Crystal & Symmetry & Functional & Result \\
\hline
HfZr$_{4}$N$_{4}$ & I4/m, No. 87 & r2SCAN & nearest-neighbour bond length d(Zr–N) 2.21 Å; nearest-neighbour bond length d(Hf–N) 2.25 Å \\
Pb$_{2}$CdO$_{2}$I$_{2}$ & C2/m, No. 12 & r2SCAN+rVV10 & nearest-neighbour bond length d(Cd–O) 2.17 Å; nearest-neighbour bond length d(Pb–O) 2.29 Å; nearest-neighbour bond length d(Cd–I) 3.07 Å \\
delafossite LaCuO$_{2}$ & - & r2SCAN & nearest-neighbour bond length d(Cu–O) 1.79 Å; nearest-neighbour bond length d(La–O) 2.45 Å \\
Zn$_{8}$Se$_{7}$S & F-43m, No. 216 & r2SCAN & nearest-neighbour bond length d(Zn–S) 2.37 Å; nearest-neighbour bond length d(Zn–Se) 2.44 Å \\